Computed values

At the DFT (r2SCAN) level, C2 N4 Sr1 Zn1 (Cmcm) shows an average volume of strontium atoms by Bader partitioning of 17.5 Å3, an average volume of zinc atoms by Bader partitioning of 11.6 Å3, an average volume of carbon atoms by Bader partitioning of 7.1 Å3 and an average volume of nitrogen atoms by Bader partitioning of 17.7 Å3.